First-principles data

[r2SCAN] MgIr2Si (magnesium iridium silicide) (Fm-3m): formation energy from the elements = -0.61 eV per atom
[PBE] SiGe5N8 (Pm), C replacing N (C_N) (site 5 of 8), 1 out of 16: calculated widest gap in the density of states around EF = 1.315 eV, calculated E_gap (HOMO-LUMO) = 0.661 eV
[PBEsol] AuAlO2 (gold aluminum oxide) (R-3m): a-axis length = 2.898 Å, c-axis lattice parameter = 18.26 Å, ρ_calc = 9.600 g cm⁻³, avg. NN distance rNN = 1.966 Å, minimum nearest-neighbour distance = 1.922 Å
[WC] AuGaAl intermetallic, (110)-oriented slab, roughly 11 angstroms thick: workfunction = 4.62 eV